First-principles data

ZrSSe, two-dimensional structure, +3% in-plane biaxial strain by DFT-LDA (remark: doubtful) -> EA 5.09 eV
tungsten dioxide, two-dimensional structure by revPBE -> EA 4.88 eV
Al3TeSeS, sheet by GGA-PBEsol -> EA 3.72 eV
tungsten disulfide, two-dimensional structure, -2% in-plane biaxial strain by revPBE -> EA 3.61 eV
HfSTe, two-dimensional structure by r²SCAN -> EA 4.58 eV
Sb2Te3, sheet by GGA-PBE -> EA 4.33 eV
ordered In0.5Ga0.5Se, two-dimensional structure, +4% in-plane biaxial strain by HSE -> EA 4.51 eV
zirconium disulfide, two-dimensional structure, uniaxial Δa/a0 = +4% at fixed transverse dimensions, with a the shortest lattice vector by r²SCAN+rVV10 -> EA 5.16 eV
GeTaVS6, two-dimensional structure, uniaxial strain εyy = +1.5%, y in-plane and ⊥ shortest lattice vector by DFT-LDA -> EA 5.60 eV
InGaSSe, two-dimensional structure, +3% in-plane biaxial strain by HSE (remark: doubtful) -> EA 4.29 eV
ordered WSe1.5S0.5, two-dimensional structure, +0.5% in-plane biaxial strain by HSE (remark: doubtful) -> EA 3.58 eV
Sn2AsPCl2, two-dimensional structure by GGA-PBEsol (remark: doubtful) -> EA 4.21 eV
ZrSnS2Se2, two-dimensional structure by HSE03 -> EA 6.10 eV
MgZnBr4, sheet, on the lattice of MgCdBr4 by GGA-PBEsol -> EA 3.84 eV
Sn3MgO4, two-dimensional structure, -0.75% in-plane biaxial strain by PBE+D3(BJ) (remark: doubtful) -> EA 2.05 eV
hafnium disulfide, two-dimensional structure, uniaxial strain of +3% in the sheet plane, transverse to the shortest primitive vector, no Poisson relaxation by GGA-PBEsol -> EA 5.16 eV